First-principles data

With DFT (PBE), we obtain for rhombohedral Cd₂Cl₆V (R-3, no. 148) a maximum atomic magnetic moment μ_max of 2.35 μ_B, a saturation magnetization of 0.00 T and a magnetic energy difference ΔE = E_other − EFM (lowest-energy other order) of -16 meV per magnetic atom.
With PBE+U, we obtain for orthorhombic Ba₅Mn₂O₉ (Imm2, no. 44) a maximum atomic magnetic moment μ_max of 2.70 μ_B, a saturation magnetization of 0.00 T and a magnetic energy difference ΔE = E_other − EFM (lowest-energy other order) of -1 meV per magnetic atom.
Calculations on monoclinic CoF₆Fe (P2₁/c, no. 14) with r²SCAN+U yield a maximum atomic magnetic moment μ_max of 4.06 μ_B, a saturation magnetization of 0.11 T and a magnetic energy difference ΔE = E_other − EFM (lowest-energy other order) of -146 meV per magnetic atom.
With DFT (r2SCAN), we obtain for orthorhombic GaIr₄VW₂ (Pmm2, no. 25) a maximum atomic magnetic moment μ_max of 1.09 μ_B, a saturation magnetization of 0.00 T, a magnitude of the spin polarization at the Fermi level of 0.0 % and a magnetic energy difference ΔE = E_other − EFM (lowest-energy other order) of -46 meV per magnetic atom.
With r²SCAN+rVV10, we obtain for orthorhombic AsLiMn₄Te₃ (P222₁, no. 17) a maximum atomic magnetic moment μ_max of 4.05 μ_B, a saturation magnetization of 0.00 T and a magnetic energy difference ΔE = E_other − EFM (lowest-energy other order) of -378 meV per magnetic atom.
With DFT (r2SCAN), we obtain for CaCu5-type LaNi₅ a maximum atomic magnetic moment μ_max of 0.49 μ_B, a saturation magnetization of 0.25 T, a magnitude of the spin polarization at the Fermi level of 56 % and a magnetic energy difference ΔE = E_other − EFM (lowest-energy other order) of 27 meV per magnetic atom.
With DFT (r2SCAN), we obtain for Ag2MnSnS4 (Pmn21) a maximum atomic magnetic moment μ_max of 4.18 μ_B, a saturation magnetization of 0.00 T and a magnetic energy difference ΔE = E_other − EFM (lowest-energy other order) of -7 meV per magnetic atom.
Calculations on rhombohedral Be₃Co₄ (R-3, no. 148) with DFT (r2SCAN) yield a maximum atomic magnetic moment μ_max of 2.14 μ_B, a saturation magnetization of 0.70 T, a magnitude of the spin polarization at the Fermi level of 77 % and a magnetic energy difference ΔE = E_other − EFM (lowest-energy other order) of 133 meV per magnetic atom.
Calculations on Li7Fe9O16 (P-1) with r²SCAN+U yield a maximum atomic magnetic moment μ_max of 4.01 μ_B, a saturation magnetization of 1.37 T and a magnetic energy difference ΔE = E_other − EFM (lowest-energy other order) of -12 meV per magnetic atom.
With r²SCAN+U, we obtain for rhombohedral CrF₆La (R-3m, no. 166) a maximum atomic magnetic moment μ_max of 2.39 μ_B, a saturation magnetization of 0.36 T and a magnetic energy difference ΔE = E_other − EFM (lowest-energy other order) of 0.0 meV per magnetic atom.
With DFT (r2SCAN), we obtain for A15 Nb₃Sn (Pm-3n, no. 223) a maximum atomic magnetic moment μ_max of 0.10 μ_B, a saturation magnetization of 0.08 T, a magnitude of the spin polarization at the Fermi level of 19 % and a magnetic energy difference ΔE = E_other − EFM (lowest-energy other order) of 2 meV per magnetic atom.
With r²SCAN+rVV10, we obtain for CmBO3 (P21/m) a maximum atomic magnetic moment μ_max of 6.41 μ_B, a saturation magnetization of 0.00 T and a magnetic energy difference ΔE = E_other − EFM (lowest-energy other order) of -5 meV per magnetic atom.